Calculated properties

r2SCAN+rVV10 gives P21/c La2Si2O7(001) on P-6m2 WN(10-10) (remark: this method missed its lab check) an out-of-plane high-frequency dielectric constant of the film of 3.27.
r2SCAN+rVV10 gives Bi(0001) on HfGeO4(001) (scheelite structure) (remark: this method failed a lab check: a work of adhesion's change between two substrates) a W_sep of 0.29 J/m², a work of adhesion (capped at twice the metal surface energy) of 0.29 J/m² and a contact angle (CA) of 93 deg.
r2SCAN+rVV10 gives Pa3̄ CuS₂(100) on a C2/m BiSe₂(100) substrate a shortest distance across the interface of 2.44 Å and an interface dipole (ID) of -0.34 eV.
HSE06 with spin–orbit coupling gives the MgSe₁₋ₓTeₓ (x = 0.25)–ZnSe₁₋ₓTeₓ (x = 0.875) heterointerface, (110) orientation, at the in-plane lattice constant of InP a CBO (ZnSe₀.₁₂₅Te₀.₈₇₅ − MgSe₀.₇₅Te₀.₂₅) of 0.204 eV, a VBO (MgSe₀.₇₅Te₀.₂₅ − ZnSe₀.₁₂₅Te₀.₈₇₅) of -1.137 eV, a calculated bandgap of MgSe₀.₇₅Te₀.₂₅ of 2.843 eV and a calculated bandgap of ZnSe₀.₁₂₅Te₀.₈₇₅ of 1.911 eV.
r2SCAN+rVV10 with HSE06 band edges predicts that P21/m MoTe2(001) on R-3 ZnSnF6(01-12) (remark: this method failed a lab check: a barrier's change between two metals on one substrate) has an Ec − EF at the interface of 0.18 eV and an EF − Ev at the interface of 6.14 eV.
r2SCAN+rVV10 predicts that P31c Si₃N₄(101̄0) on a P3̄m1 SrMg₂As₂(0001) substrate has a W_sep of 1.78 J/m², a shortest distance across the interface of 2.00 Å and an interface dipole (ID) of 0.65 eV.
r2SCAN+rVV10 predicts that Bi(0001) on Sr-terminated SrMoO₃(001) (cubic perovskite type) has a W_sep of 0.71 J/m², a work of adhesion (capped at twice the metal surface energy) of 0.62 J/m² and a contact angle (CA) of 0 deg.
HSE06 predicts that Sb in place of Si at the interface of Ti5Si3(0001) on Si(111) (1.95×10¹⁴ per cm²) (remark: the contact is strongly strained; the reference site may not be converged; a lone dopant may differ; an idealized interface; the same calculation in r2SCAN failed its lab check) has an interfacial segregation energy (Si bulk reference) of -1.14 eV, an interfacial segregation energy relative to bulk Ti₅Si₃ of -0.41 eV and a site energy inside Ti₅Si₃ with respect to that inside Si of -0.73 eV.
r2SCAN+rVV10 predicts that R3̄m B(101̄1) on a Pnma GeS(100) substrate has a W_sep of 2.11 J/m², a shortest distance across the interface of 1.92 Å and an interface dipole (ID) of 1.23 eV.
r2SCAN+rVV10 with HSE06 band edges gives F4̄3m GaP(110) grown on Pna2₁ LiB₃O₅(100) a VBO (GaP − LiB₃O₅) of 4.27 eV and a CBO (GaP − LiB₃O₅) of -1.93 eV.
r2SCAN gives the ScNiGa₂–diamond(110) interface an interface energy of 3.91 J/m².
r2SCAN+rVV10 with HSE06 band edges gives Pnma SrSnO₃(001) contacted by P2₁/c Pt₅Se₄(001) (remark: this method failed a lab check: a barrier's change between two metals on one substrate) an Ec − EF at the interface of 0.68 eV and an EF − Ev at the interface of 2.89 eV.
r2SCAN with HSE06 band edges predicts that the Sc₃Si₅–Si(110) interface, with segregated Zr (remark: this method failed its lab check) has an Ec − EF at the interface of 0.59 eV and an EF − Ev at the interface of 0.53 eV.
r2SCAN predicts that CoSi₂(110)/Si(110) junction with Mo replacing Co at the interface (areal density 1.59 × 10¹⁴ cm⁻²) (remark: another sort of site lies lower; an idealized interface; this method failed its lab check) has a ΔφBn, doped minus clean interface of -0.04 eV.
r2SCAN+rVV10 gives P4̄m2 AlInAs₂(100) [zincblende (110)] on an I4̄2d CuInSe₂(110) substrate a W_sep of 1.45 J/m², a minimum film–substrate interatomic distance of 2.35 Å and an interfacial dipole step Δ_dip of 0.02 eV.
r2SCAN+rVV10 predicts that Im3̄m Fe(110) on a P6₂22 NbSi₂(0001) substrate has a W_sep of 4.77 J/m², a shortest distance across the interface of 2.38 Å and a work function difference (Fe minus NbSi₂) of 0.81 eV.
r2SCAN+rVV10 with HSE06 band edges gives Fm3̄m BaO(100) grown on P3̄m1 La₂O₂S(011̄1) a VBO (BaO − La₂O₂S) of -0.12 eV and a CBO (BaO − La₂O₂S) of -0.98 eV.
r2SCAN+rVV10 with HSE06 band edges gives F4̄3m BP(110) grown on P4₂/mnm SnO₂(110) a VBO (BP − SnO₂) of 2.42 eV and a CBO (BP − SnO₂) of 1.52 eV.
r2SCAN predicts that the Pd₅In₃–InGaAs₂(001) interface has an interface energy of 0.79 J/m².
r2SCAN+rVV10 gives P4₂/mnm GeO₂(100) on an I4₁/amd Mg₂NF(001) substrate a W_sep of 1.12 J/m², a shortest distance across the interface of 1.88 Å and an interface dipole (ID) of 2.56 eV.
r2SCAN+rVV10 with HSE06 band edges predicts that RuAl(110) on K-terminated KMgF₃(001) (cubic perovskite type) (remark: the interface didn't stay intact) has an Ec − EF at the interface of 4.13 eV.
dielectric-dependent PBE0 gives amorphous Ba0.8Nb0.2O1.11N0.12 on 4H-SiC (remark: a learned potential made the glass) a calculated gate dielectric bandgap of 4.317 eV.
r2SCAN+rVV10 gives P21/c Ba3As14(010) on R-3m CdCN2(01-12) a W_sep of 0.44 J/m², a shortest distance across the interface of 2.63 Å and an interface dipole (ID) of 0.60 eV.
r2SCAN+rVV10 with HSE06 band edges gives Sn(100) on GaN(112̄0) (wurtzite type) an Ec − EF at the interface of 1.06 eV.
r2SCAN+rVV10 with HSE06 band edges gives P213 CoSi(111) on R-3m La2GeI2(0001) (remark: this method failed a lab check: a barrier's change between two metals on one substrate) an Ec − EF at the interface of -0.06 eV and an EF − Ev at the interface of 0.69 eV.
HSE06 with spin–orbit coupling predicts that the AlₓGa₁₋ₓN (x = 0.9375)–AlₓGa₁₋ₓN (x = 0.3125) heterointerface, (0001) orientation, at the in-plane lattice constant of AlN has a CBO (Al₀.₃₁₂₅Ga₀.₆₈₇₅N − Al₀.₉₃₇₅Ga₀.₀₆₂₅N) of -0.909 eV, a calculated bandgap of Al₀.₉₃₇₅Ga₀.₀₆₂₅N of 5.474 eV and a calculated bandgap of Al₀.₃₁₂₅Ga₀.₆₈₇₅N of 3.965 eV.
r2SCAN+rVV10 gives CuZn(110) on TaB(101) (CrB type) a W_sep of 3.45 J/m², a work of adhesion (capped at twice the metal surface energy) of 3.23 J/m², a contact angle (CA) of 0 deg and a metal–substrate distance of 1.45 Å.
r2SCAN predicts that Co3Nb on amorphous Al2O3 (remark: a learned potential made the glass) has a separated-electrode WF of 4.202 eV and an unrelaxed work of separation of 1.850 J/m².
r2SCAN+rVV10 gives F-43m GaN(110) on P213 RuSi(110) a W_sep of 2.77 J/m², a shortest distance across the interface of 1.73 Å and an interface dipole (ID) of -1.25 eV.
dielectric-dependent PBE0 predicts that Si with an a-LaTaO₄ overlayer (remark: a learned potential made the glass; this method failed its lab check) has a calculated gate dielectric bandgap of 5.798 eV.
r2SCAN+rVV10 with HSE06 band edges predicts that PtTeSe/WTeSe bilayer (remark: this method failed a lab check: barrier for holes) has a VBO (WTeSe − PtTeSe) of 0.177 eV.
r2SCAN+rVV10 predicts that P3̄m1 PtSe₂(0001) on a P4̄m2 AlInAs₂(100) [zincblende (110)] substrate (remark: this method failed a lab check: work of separation) has a W_sep of 0.31 J/m².